Within r²SCAN+rVV10, BiS6Y3 in R-3, No. 148 is found to have a mean Bader basin volume (Y) of 15.3 Å³, a mean Bader basin volume (Bi) of 20.9 Å³ and a mean Bader basin volume (S) of 32.3 Å³.
Ni3Cu in Imm2 was studied in r²SCAN, where its bulk modulus equals 203 GPa.
Within HSE06, Rb4Ge3B6O17 in Cc is found to have a computed band gap of 5.93 eV.
Within r²SCAN, VFe4Ga in Cmmm is found to have a resistivity times mean free path along worst axis of 15.8 ×10⁻¹⁶ Ω m² and a spin polarisation of current of 68 %.